PtGd3(0 1 0) surface (Pnma, No. 62)
functional: r²SCAN
workfunction: 2.6 eV